Simulation summary

We ran r²SCAN+rVV10 on a stepped Nb(110) surface with a single Pt adatom at a close-packed step (remark: the program warned about an electronic state; the slab's magnetism may be an artefact) and found that its energy at the step's foot relative to the terrace is -0.556 eV.